{"compound": "SiSnGe2O8", "space_group": "Imm2", "method": "TASK", "computed lowest direct bandgap [eV]": 3.651}